First-principles data

| Crystal | Symmetry | Functional | Remark | Formation energy referenced to the Imm2 phases of Cd4HgSeTe4 and Mg4HgSeTe4 [meV atom⁻¹] |
|---|---|---|---|---|
| HgCd3MgSeTe4 | Cm | LAK | doubtful: it includes the strain energy of another functional's geometry | 5.714 |